| formula | system | method | remark | result |
|---|---|---|---|---|
| Si(110) terminated with 1 ML H (one per top Si atom) and carrying an extra 3.2 H/nm² | reaction 1/2 H2(g) → H(surface), 1.25 nm² surface cell | HSE06//r²SCAN+rVV10 | r2SCAN+rVV10 missed its lab check on metals; a rebuilt layer, which a real surface needn't reach | mean reaction energy (from zero up to this coverage) 0.09 eV; mean reaction energy (from 1.6 per nm² up to this coverage) -0.02 eV |
| β-Si3N4(0001) with 6.0 NH2 and 6.0 NH per nm², after adsorbing 1.3 HCl per nm² | reaction HCl(g) → HCl(surface, split or whole), 1.50 nm² surface cell | r²SCAN+rVV10 | not checked against measurements | mean reaction energy (from zero up to this coverage) -1.15 eV; mean reaction energy (from 0.7 per nm² up to this coverage) -1.23 eV |
| rearranged model of F-containing a-HfO2 with O replaced at an areal density of 2.5 nm⁻² by 2 F per O | reaction O(surface) + 2 HF(g) → 2 F(surface) + H2O(g), 1.20 nm² surface cell | RPA@PBEsol//r²SCAN+rVV10 | not checked against measurements; a rebuilt layer, which a real surface needn't reach; one patch of a glass that a learned potential made; the slab may be too thin | mean reaction energy (from zero up to this coverage) -1.41 eV |
| initially unpassivated aluminum (100) surface with fluorine adsorbed to an areal density of 12.6 atoms/nm² | reaction F(g) → F(surface), 1.27 nm² surface cell | RPBE//r²SCAN+rVV10 | r2SCAN+rVV10 missed its lab check; a rebuilt layer, which a real surface needn't reach | mean reaction energy (from zero up to this coverage) -5.20 eV |
| initially bare Cu(110), after adsorbing 8.4 O per nm² | reaction O(g) → O(surface), 0.72 nm² cell | RPBE//r²SCAN+rVV10 | r2SCAN+rVV10 missed its lab check; a rebuilt layer, which a real surface needn't reach | mean reaction energy (from zero up to this coverage) -4.28 eV |
| α-cristobalite SiO2(101) featuring 4.9 non-geminal silanols per nm², after F-for-OH exchange of 2.5 per nm² | reaction OH(surface) + 1/2 F2(g) → F(surface) + 1/2 O2(g) + 1/2 H2(g), 1.63 nm² surface cell | r²SCAN+rVV10 | not checked against measurements | mean reaction energy (from zero up to this coverage) -0.68 eV |